Computed values

compound, space group, system, theory, result
PtSiC, F-43m, -, LDA, "near-Fermi-level density of states (DOS, window half-width ≈ 0.2 eV) 0.433 states/eV per atom; average Fermi velocity 5.547 10⁵ m/s"
ordered Sn₀.₅Si₁.₅GeC, "Pmm2, No. 25", +2.4% isotropic strain within the (001) plane, LDA, "near-Fermi-level density of states (DOS, window half-width ≈ 0.2 eV) 0.218 states/eV per atom"